Calculated properties

Q: What does DFT-r2SCAN give for a Ga atom (neighbours O at 1.85, 1.90, 2.03 and 2.18 Å; H at 1.55 Å; nearest metal In at 2.87 Å; 1.55 Å from the defect) at interstitial H (charge -1; as H on metal; nearest metals Ga at 1.6 Å, In at 2.6 Å, Zn at 2.7 Å, In at 3.4 Å and Ga at 3.6 Å) in underdense amorphous InGaZnO4 of density 4.75 g/cm³ (remark: not checked against measurements; a learned potential made the glass; usually not the lowest form at this charge; without the cell's charged background, about 0.2 eV higher per unit of positive charge; with the core hole its sign may differ)?
A: The initial-state contribution to the Ga 1s binding energy shift from the average over Ga atoms in the defect-free film is 0.15 eV and the Ga 1s binding energy shift in the initial-state approximation, relative to the same atom without the defect is -0.12 eV.